DFT results

Boltzmann equation in r²SCAN predicts that CsBaSb (P-62m) has a ratio of coherence conductivity κ_c to total lattice thermal conductivity κ_L at 300 K (BTE with the r2SCAN functional) of 15.00 %, a κ_L anisotropy (max/min) at 300 K from the r²SCAN phonon BTE of 1.09, a worst-direction phonon thermal conductivity k_ph at 300 K (Boltzmann transport, r2SCAN) of 0.61 W/m·K, a r2SCAN BTE mode-averaged phonon linewidth normalized by frequency at 300 K of 3.30 % and an orientationally averaged κ_lat at 300 K from r2SCAN of 0.65 W/m·K.